DFT results

Calculations on the (010) surface plane of AgCo₃Nb₂ (space group Ama2) (t_film = 4.1 Å) with PBEsol yield a surface energy of 2.30 J/m^2.